First-principles data

bare Ru(0001), reaction SiMe2(nBu)(NMe2) → C8H20NSi* + H* (by C-H scission; SiMe2(nBu)(NMe2) = butyl(dimethylamino)dimethylsilane), 1.01 nm² cell
functional: r²SCAN+rVV10
remark: crowded by its periodic images
Bader charge of the reacting Ru atom at the transition state: 0.06 e
Bader charge of the reacting C atom at the transition state: -0.96 e
Bader charge of the reacting H atom at the transition state: -0.03 e